Simulation summary

Crystal  Symmetry  Functional  Mean atomic volume [Å^3/atom]
In2AsP  No. 115  r2SCANh  27
Ba15Cu8MnO24  No. 1  r2SCAN+U  17